Calculated properties

Within revPBE+D3, neodymium aluminum oxide (NdAlO3) (space group R-3c) is found to have a static relative permittivity of 24. Measurements on it find a static permittivity of 22.5 (rhombohedral, microwave frequencies).